First-principles data

We ran PBE on OsRuFe6C8 (space group R3) (remark: doubtful: it includes the strain energy of another functional's geometry) and found that its mixing enthalpy with respect to R3 RuFe₃C₄ and R3 OsFe₃C₄ is -0.290 meV atom⁻¹.